{"formula": "the gas-phase reaction CH3N(CH3)CCH → CH3NCCH + CH3", "xc": "r2SCAN-D4//PBE0-D3(BJ)", "reaction enthalpy Δ_rH at T = 298 K [kJ/mol]": 231.6}
{"formula": "insertion Al(CH₃)₃(g) + SiCl₂(g) → Al(SiCl₂CH₃)(CH₃)₂(g)", "xc": "r2SCAN-D4//ωB97X-D3(BJ)", "enthalpy change of the reaction at 298 K [kJ/mol]": -167.6}
{"formula": "gas-phase reaction CH4 → CH3 + H", "xc": "ωB97M-V//PBE0-D3(BJ)", "reaction enthalpy Δ_rH at T = 298 K [kJ/mol]": 438.7}
{"formula": "the gas-phase reaction Ta(nBu)Cl4 → TaHCl4 + C4H8", "case": "C4H8: 1-butene", "xc": "ωB97M-V//PBE0-D3(BJ)", "remark": "not checked against measurements", "reaction enthalpy ΔH_r at T = 298 K [kJ/mol]": 114.1, "Gibbs free energy of reaction at 298 K and 1 bar [kJ/mol]": 63, "Gibbs free energy of reaction at 500 K and 1 bar [kJ/mol]": 25, "Gibbs free energy of reaction at 700 K and 1 bar [kJ/mol]": -13}
{"formula": "the gas-phase reaction AlH3(NEtMe2) + H2O → AlH2(OH)(NEtMe2) + H2", "xc": "r2SCAN-D4//PBE0-D3(BJ)", "remark": "not checked against measurements", "reaction enthalpy ΔH_r at T = 298 K [kJ/mol]": -126.4}
{"formula": "Rh(CH₂CHCH₂)(CO) + HI → RhH(CH₂CHCH₂)I(CO) (gas phase, oxidative addition)", "xc": "PW6B95-D3(BJ)//ωB97X-D3(BJ)", "remark": "the same calculation in ωB97M-V missed its lab check on transition metals' reaction enthalpies", "enthalpy change of the reaction at 298 K [kJ/mol]": -138.7}
{"formula": "gas-phase reaction SiMe3(OMe) + HF → SiMe3F + MeOH", "xc": "PBE0-D3(BJ)", "remark": "not checked against measurements", "reaction enthalpy ΔH_r at T = 298 K [kJ/mol]": -44.4, "reaction entropy ΔS_r (298 K, 1 bar) [J/(mol K)]": 12}
{"formula": "the gas-phase reaction GeF4 + NH3 → GeF3(NH2) + HF", "xc": "CCSD(T)//PBE0-D3(BJ)", "remark": "not checked against measurements", "reaction enthalpy ΔH_r at T = 298 K [kJ/mol]": 15.2}
{"formula": "gas-phase reaction CH2C(OH)CHCO → CH2C(CH)OH + CO", "xc": "r2SCAN-D4//PBE0-D3(BJ)", "remark": "not checked against measurements; a species has a lower, rearranged form", "reaction enthalpy Δ_rH at T = 298 K [kJ/mol]": 293.3}
{"formula": "gas-phase reaction Ga(OtBu)3 + H2S → Ga(OtBu)2(SH) + tBuOH", "xc": "ωB97M-V//PBE0-D3(BJ)", "remark": "not checked against measurements", "reaction enthalpy ΔH_r at T = 298 K [kJ/mol]": -24.3, "Gibbs free energy of reaction at 298 K and 1 bar [kJ/mol]": -37, "Gibbs free energy of reaction at 500 K and 1 bar [kJ/mol]": -48, "Gibbs free energy of reaction at 700 K and 1 bar [kJ/mol]": -59}
{"formula": "gas-phase ligand exchange Ni(CH2CHCH2)Cp + Zn(C2H5)2 → Ni(C2H5)Cp + Zn(CH2CHCH2)(C2H5)", "xc": "ωB97M-V//ωB97X-D3(BJ)", "remark": "not checked against measurements", "enthalpy change of the reaction at 298 K [kJ/mol]": 93.7, "reaction Gibbs free energy (T = 100 °C, p = 1 bar) [kJ/mol]": 87.9, "reaction Gibbs free energy (T = 200 °C, p = 1 bar) [kJ/mol]": 86.6, "reaction Gibbs free energy (T = 300 °C, p = 1 bar) [kJ/mol]": 85.4, "reaction Gibbs free energy (T = 400 °C, p = 1 bar) [kJ/mol]": 84.2}
{"formula": "gas-phase reaction Co(EtCp)2 → Co + [CH3][CH2][C]1[CH][CH][CH]([CH]2[CH][CH][CH][C]2[CH2][CH3])[CH]1", "xc": "ωB97M(2)//PBE0-D3(BJ)", "remark": "not checked against measurements; far from the other functionals; a ground state's spin is unsure", "reaction enthalpy Δ_rH at T = 298 K [kJ/mol]": 549.3}
{"formula": "gas-phase ligand exchange Ru(C2H5)Cp(CO)2 + BH3 → RuHCp(CO)2 + BH2CH2CH3", "xc": "PW6B95-D3(BJ)//ωB97X-D3(BJ)", "remark": "not checked against measurements", "enthalpy change of the reaction at 298 K [kJ/mol]": -79.6}
{"formula": "homogeneous gas-phase silylation step RuCl₂(CO)₃ + Si₂H₆ → Ru(SiH₃)Cl(CO)₃ + SiH₃Cl", "xc": "PW6B95-D3(BJ)//ωB97X-D3(BJ)", "remark": "not checked against measurements", "enthalpy change of the reaction at 298 K [kJ/mol]": -121.2}
{"formula": "gas-phase reaction CH3C(O)OH + Si(O)(OSiH3)2 → Si(OH)(OSiH3)2(OC(O)(CH3))", "case": "second reactant: a molecular model of a silanone, which is an Si=O; surface modeled: silica", "xc": "ωB97M-V//ωB97X-D3(BJ)", "remark": "not checked against measurements", "enthalpy change of the reaction at 298 K [kJ/mol]": -301.4, "reaction Gibbs free energy (T = 100 °C, p = 1 bar) [kJ/mol]": -236.0, "reaction Gibbs free energy (T = 200 °C, p = 1 bar) [kJ/mol]": -218.5, "reaction Gibbs free energy (T = 300 °C, p = 1 bar) [kJ/mol]": -201.3, "reaction Gibbs free energy (T = 400 °C, p = 1 bar) [kJ/mol]": -184.2}
{"formula": "gas-phase reaction Hf(CH3O)(MeCp)2(CH3) + Si(NH2)4 → Hf(NHSi(NH2)3)(MeCp)2(CH3) + CH3OH", "case": "second reactant: a molecular model of an amino group; surface modeled: silicon nitride", "xc": "PBE0-D3(BJ)//ωB97X-D3(BJ)", "remark": "not checked against measurements", "enthalpy change of the reaction at 298 K [kJ/mol]": 52.2}
{"formula": "homogeneous gas-phase silylation step SiH(CH₃)₃ + Si₂H₆ → CH₃SiH(CH₃)SiH₃ + SiH₃CH₃", "xc": "CCSD(T)//ωB97X-D3(BJ)", "remark": "not checked against measurements", "enthalpy change of the reaction at 298 K [kJ/mol]": 7.1}
{"formula": "gas-phase reaction Ge(OEt)4 → Ge(OH)(OEt)3 + C2H4", "xc": "CCSD(T)//PBE0-D3(BJ)", "remark": "not checked against measurements", "reaction enthalpy ΔH_r at T = 298 K [kJ/mol]": 52.8}
{"formula": "gas-phase reaction Zr(CH3)2Cp2 → Zr(CH2)Cp2 + CH4", "xc": "r2SCAN+rVV10//PBE0-D3(BJ)", "remark": "not checked against measurements", "reaction enthalpy Δ_rH at T = 298 K [kJ/mol]": 150.2}
{"formula": "gas-phase reaction cyclo[C(CH2CH3)(SiH3)CHCHCHCH] → EtCp + SiH3", "xc": "CCSD(T)//PBE0-D3(BJ)", "remark": "not checked against measurements", "reaction enthalpy Δ_rH at T = 298 K [kJ/mol]": 281.9}
{"formula": "gas-phase reaction Zr(vinyl)(NMe2)3 → ZrH(NMe2)3 + C2H2", "xc": "PBE0-D3(BJ)", "remark": "not checked against measurements", "reaction enthalpy ΔH_r at T = 298 K [kJ/mol]": 198.5, "reaction entropy ΔS_r (298 K, 1 bar) [J/(mol K)]": 131}
{"formula": "gas-phase formation of InHCl₂ and BH₂Cl from InCl₃ and BH₃ via ligand exchange", "xc": "r2SCAN-D4//ωB97X-D3(BJ)", "remark": "not checked against measurements", "enthalpy change of the reaction at 298 K [kJ/mol]": -14.8}
{"formula": "gas-phase formation of BCl₂CH₃ and Al(CH₃)₂Cl from BCl₃ and Al(CH₃)₃ via ligand exchange", "xc": "PBE0-D3(BJ)//ωB97X-D3(BJ)", "remark": "not checked against measurements", "enthalpy change of the reaction at 298 K [kJ/mol]": -113.0}
{"formula": "gas-phase reaction Sn(OEt)4 + HF → SnF(OEt)3 + EtOH", "xc": "CCSD(T)//PBE0-D3(BJ)", "remark": "not checked against measurements", "reaction enthalpy ΔH_r at T = 298 K [kJ/mol]": -20.3}
{"formula": "bimolecular gas-phase abstraction step OH + SiH₃CH₃ → H₂O + SiH₂CH₃", "xc": "CCSD(T)//ωB97X-D3(BJ)", "enthalpy change of the reaction at 298 K [kJ/mol]": -106.8}
{"formula": "gas-phase reaction SiH2I2 → SiHI2 + H", "xc": "r2SCAN+rVV10//PBE0-D3(BJ)", "remark": "not checked against measurements", "reaction enthalpy Δ_rH at T = 298 K [kJ/mol]": 341.7}
{"formula": "gas-phase reaction Ta(N(CH3)2)5 → TaH(N(CH3)2)4 + CH3NCH2", "xc": "RPBE//PBE0-D3(BJ)", "remark": "not checked against measurements", "reaction enthalpy Δ_rH at T = 298 K [kJ/mol]": 81.9}
{"formula": "the gas-phase reaction CH2CHCHCH2 → CH2CHCCH2 + H", "xc": "ωB97M(2)//PBE0-D3(BJ)", "reaction enthalpy Δ_rH at T = 298 K [kJ/mol]": 422.4}
{"formula": "gas-phase reaction Cu(OiPr) → CuH + Me2CO", "xc": "PBE0-D3(BJ)", "remark": "not checked against measurements", "reaction enthalpy ΔH_r at T = 298 K [kJ/mol]": 43.2, "reaction entropy ΔS_r (298 K, 1 bar) [J/(mol K)]": 153}
{"formula": "the gas-phase reaction Hf(CH3O)3Cp + SiH3NHSiH3 → Hf(N(SiH3)2)(CH3O)3 + CpH", "case": "second reactant: a molecular model of an imide bridge; surface modeled: silicon nitride", "xc": "ωB97M-V//ωB97X-D3(BJ)", "remark": "not checked against measurements", "enthalpy change of the reaction at 298 K [kJ/mol]": 49.3, "reaction Gibbs free energy (T = 100 °C, p = 1 bar) [kJ/mol]": 48.3, "reaction Gibbs free energy (T = 200 °C, p = 1 bar) [kJ/mol]": 48.6, "reaction Gibbs free energy (T = 300 °C, p = 1 bar) [kJ/mol]": 49.0, "reaction Gibbs free energy (T = 400 °C, p = 1 bar) [kJ/mol]": 49.5}
{"formula": "the gas-phase abstraction Ti(N(CH3)2)4 + H → Ti(CH3NCH2)(N(CH3)2)3 + H2", "xc": "ωB97M-V//ωB97X-D3(BJ)", "remark": "this method missed its lab check on transition metals' reaction enthalpies", "enthalpy change of the reaction at 298 K [kJ/mol]": -68.9, "reaction Gibbs free energy (T = 100 °C, p = 1 bar) [kJ/mol]": -81.1, "reaction Gibbs free energy (T = 200 °C, p = 1 bar) [kJ/mol]": -84.2, "reaction Gibbs free energy (T = 300 °C, p = 1 bar) [kJ/mol]": -87.4, "reaction Gibbs free energy (T = 400 °C, p = 1 bar) [kJ/mol]": -90.6}
{"formula": "gas-phase reaction RuOF3 → RuF3 + O", "xc": "ωB97M-V//PBE0-D3(BJ)", "remark": "not checked against measurements", "reaction enthalpy Δ_rH at T = 298 K [kJ/mol]": 366.7}